According to r2SCAN+rVV10, AlCuTeS (space group Cc, monoclinic) has a density of 4.68 g/cm3, a decomposition energy ΔE_d (compound minus competing phases) of 43 meV per atom and a cohesive energy E_c of 4.01 eV atom⁻¹. At the r²SCAN level, magnesium hexafluorostannate (MgSnF6) (space group R-3, rhombohedral) shows a density of 3.99 g/cm3, a decomposition energy ΔE_d (compound minus competing phases) of -94 meV per atom and a cohesive energy E_c of 4.45 eV atom⁻¹. According to r2SCAN+rVV10, GaCdAgTe3 (space group I-42d, tetragonal) has a density of 5.90 g/cm3, a decomposition energy ΔE_d (compound minus competing phases) of 10 meV per atom and a cohesive energy E_c of 2.87 eV atom⁻¹. According to r²SCAN, FeSr4O6 (space group C2/c, monoclinic) has a density of 5.20 g/cm3, a decomposition energy ΔE_d (compound minus competing phases) of 70 meV per atom and a cohesive energy E_c of 5.25 eV atom⁻¹. At the r2SCAN+rVV10 level, AuAg8 (space group I4/mmm, tetragonal) shows a density of 11.54 g/cm3, a decomposition energy ΔE_d (compound minus competing phases) of -1 meV per atom, a cohesive energy E_c of 3.27 eV atom⁻¹ and a N(E_F) of 0.26 per eV per atom. According to r²SCAN, RhBa (space group Cmcm, orthorhombic) has a density of 6.56 g/cm3, a decomposition energy ΔE_d (compound minus competing phases) of 8 meV per atom, a cohesive energy E_c of 3.94 eV atom⁻¹ and a N(E_F) of 0.62 per eV per atom. At the r²SCAN level, MgCdO2 (space group R-3m) shows a density of 6.27 g/cm3, a decomposition energy ΔE_d (compound minus competing phases) of 59 meV per atom and a cohesive energy E_c of 4.17 eV atom⁻¹. According to PBEsol, GaY2Te (space group P63/mmc, hexagonal) has a density of 5.77 g/cm3, a decomposition energy ΔE_d (compound minus competing phases) of 185 meV per atom and a N(E_F) of 0.59 per eV per atom. According to r2SCAN+U, MoSi2O6 (space group C2/c) has a density of 3.73 g/cm3 and a decomposition energy ΔE_d (compound minus competing phases) of 85 meV per atom. According to r²SCAN, CsCl-type CdNd has a density of 7.52 g/cm3, a decomposition energy ΔE_d (compound minus competing phases) of -36 meV per atom and a N(E_F) of 0.92 per eV per atom. At the r2SCAN+rVV10 level, AlSr2Li6 (space group C2/m, monoclinic) shows a density of 1.72 g/cm3, a decomposition energy ΔE_d (compound minus competing phases) of 19 meV per atom, a cohesive energy E_c of 1.97 eV atom⁻¹ and a N(E_F) of 0.46 per eV per atom. According to r2SCAN+rVV10, Sc5GeAs2 (space group Pnma, orthorhombic) has a density of 4.67 g/cm3, a decomposition energy ΔE_d (compound minus competing phases) of 31 meV per atom, a cohesive energy E_c of 5.03 eV atom⁻¹ and a N(E_F) of 0.74 per eV per atom. At the r²SCAN level, stannite SnHgCu2Se4 shows a density of 6.41 g/cm3, a decomposition energy ΔE_d (compound minus competing phases) of -1 meV per atom, a cohesive energy E_c of 3.04 eV atom⁻¹ and a N(E_F) of 0.01 per eV per atom. Experiment gives SnHgCu2Se4 (I-42m) a density of 6.514 g/cm³ (tetragonal, calculated from lattice parameters, X-ray). At the r²SCAN level, ordered AgInTe0.5S1.5 (space group C2, monoclinic) shows a density of 5.21 g/cm3, a decomposition energy ΔE_d (compound minus competing phases) of 20 meV per atom and a cohesive energy E_c of 3.21 eV atom⁻¹. According to r²SCAN, Al2Ga2La (space group I4/mmm, tetragonal) has a density of 5.44 g/cm3, a decomposition energy ΔE_d (compound minus competing phases) of -17 meV per atom, a cohesive energy E_c of 3.91 eV atom⁻¹ and a N(E_F) of 0.45 per eV per atom. At the r²SCAN level, Ca2NiB (space group P-6m2) shows a density of 3.20 g/cm3, a cohesive energy E_c of 3.86 eV atom⁻¹ and a N(E_F) of 0.339 per eV per atom.